When a hexagonal MoS2 (0001)/trigonal SnSe2 (0001) junction is calculated with r²SCAN+rVV10 with HSE06 band edges, the valence-band offset (film minus the substrate) is 0.50 eV and the conduction-band offset (film minus the substrate) is 0.67 eV. We ran HSE06 + SOC on InP/In0.875Ga0.125As on InP(110) and found that its conduction-band offset (second layer minus the first layer) is -0.389 eV, its valence-band offset (first layer minus the second layer) is -0.585 eV, its calculated band gap of the first layer is 1.384 eV and its calculated band gap of the second layer is 0.410 eV. We ran r²SCAN+rVV10 on P21/c Ag2SiS3(10-1) on P63/mmc MoSe2(0001) and found that its work of separation is 0.23 J/m^2, its shortest distance across the interface is 2.83 angstrom and its interface dipole is 0.32 eV. When a TaS2 contact to 4H-SiC (0001) is calculated with r²SCAN with HSE06 band edges (remark: this method failed its lab check), the barrier height ΦBn is 0.04 eV and the barrier height ΦBp is 3.10 eV. We ran r²SCAN+rVV10 with dielectric-dependent hybrid r²SCAN band edges on a tetragonal AgInS2 (101)/tetragonal CuInSe2 (101) junction (remark: not checked against measurements) and found that its valence-band offset (film minus the substrate) is -0.78 eV and its conduction-band offset (film minus the substrate) is 0.20 eV. When an orthorhombic BaH2 (001)/hexagonal Na3Sb (10-11) junction is calculated with r²SCAN+rVV10 with HSE06 band edges, the valence-band offset (film minus the substrate) is -2.02 eV and the conduction-band offset (film minus the substrate) is 0.97 eV. We ran r²SCAN+rVV10 with HSE06 band edges on an orthorhombic V2MoO8 (010)/cubic CsPbCl3 (110) junction and found that its valence-band offset (film minus the substrate) is -2.88 eV. When InAs0.5625P0.4375/In0.6875Ga0.3125As on InP(001) is calculated with HSE06 + SOC, the conduction-band offset (second layer minus the first layer) is -0.147 eV, the valence-band offset (first layer minus the second layer) is -0.142 eV, the calculated band gap of the first layer is 0.767 eV and the calculated band gap of the second layer is 0.477 eV.